Calculated properties

SnSi2GeO8 (space group Pm, no. 6) was studied in HSE06+D3(BJ)-ATM, where its calculated Eg equals 3.9 eV.

A (110) slab of bcc Au (film thickness 4.6 Å) was studied in EAM (force field), where its γ_surf equals 0.8 J m⁻². In experiments on Au (Fm-3m), the mean surface energy is 1.35 J/m² (solid-vapor interface).

A (11-20) slab of Ba2PCl (space group R-3m, no. 166) (film thickness 6.8 Å) was studied in LDA, where its mean nearest-neighbour distance equals 3.064 Å, its geometric slab thickness excluding atomic radii equals 4.399 Å and its minimum distance between any two atoms equals 3.014 Å.

Al6AsP2Sb3 (space group Pmm2, no. 25) was studied in PBEsol, where its enthalpy of formation equals -0.3 eV per atom.